Task: estimate the MS2 result for HfPdZn4 (No. 191) (remark: doubtful: it includes the strain energy of another functional's geometry).
Answer: formation energy -0.34 eV per atom

Q: What does LDA give for Cd2Pt (No. 225)?
A: The density of states within about 0.2 eV of the Fermi level is 0.309 states/eV per atom and the mean Fermi velocity is 10.52 10⁵ m/s.

Task: estimate the rVV10 result for PtS6TiZr (No. 156).
Answer: lowest optical phonon at the zone centre (negative if imaginary) 17.39 cm⁻¹

Q: What does OFR2 give for AgAl2O3I (Cm)?
A: The calculated band gap is 0.00 eV.

Task: estimate the r2SCAN+SOC result for CdCuSb2 (No. 38) (in the AuCuSb2 lattice).
Answer: density of states within about 0.2 eV of the Fermi level 0.306 states/eV per atom and mean Fermi velocity 10.51 10⁵ m/s

Task: estimate the GGA-PBEsol result for SeSn2Te (No. 59).
Answer: lowest optical phonon at the zone centre (negative if imaginary) -40.17 cm⁻¹

Task: estimate the HISS+SOC result for CaGeInRh3 (No. 187).
Answer: volume 18.4 Å³ per atom

Task: estimate the HISS result for Ag2AsBaPSr (No. 44).
Answer: hole mass (harmonic mean over directions) 0.129 m_e and energy of mixing from Sr2Ag2PAs and Ba2Ag2PAs in the P-6m2 structure 9.404 meV/atom

Q: What does GGA-PBEsol give for FKRb2Te (No. 123) (remark: without LO-TO splitting)?
A: The highest zone-center phonon is 200 cm⁻¹.

Q: What does GGA-PBEsol give for Al2Co3V (No. 123) (+2.4% uniaxial strain parallel to [001])?
A: The lowest optical phonon at the zone centre (negative if imaginary) is 153.0 cm⁻¹.

Task: estimate the EAM (force field) result for AlAu2Cu9 (No. 164).
Answer: transverse speed of sound in a polycrystal 1.429 km/s and elastic Debye temperature 203.7 K

Task: estimate the PET-OMAD-S (machine-learned potential) result for BiMg3N (No. 221).
Answer: volume 17.0 Å³ per atom

Q: What does HSE give for Ag2HgGeTe2S2 (C2)?
A: The hole mass (harmonic mean over directions) is 0.257 m_e and the energy of mixing from Ag2HgGeS4 and Ag2HgGeTe4 in the I-42m structure is 15.21 meV/atom.

Task: estimate the GGA-PBEsol result for Pb2HfTiO6 (R3).
Answer: volume 16.0 Å³ per atom

Task: estimate the MACE-MPA-0 (machine-learned potential) result for Li5Ga4 (P-3m1).
Answer: formation energy -0.33 eV per atom

Q: What does GGA-PBEsol give for SSe2TeZn4 (No. 38)?
A: The transverse speed of sound in a polycrystal is 2.319 km/s and the elastic Debye temperature is 271.7 K.